compound; case; theory; remark; C_Q (e²qQ/h) of ¹⁷O [MHz]
amorphous 2:1:2 indium-gallium-zinc oxide; "O atom (bonded to 3 In and 1 Zn; 3.64 Å from the defect) at an O vacancy (charge +2; the missing O was bonded to 3 In; nearest metals In at 2.2 Å, In at 2.9 Å, In at 3.0 Å, Zn at 3.1 Å and Ga at 3.6 Å)"; HSE06 on r2SCAN geometries; "such values missed their lab check; a learned potential made the glass"; -4.25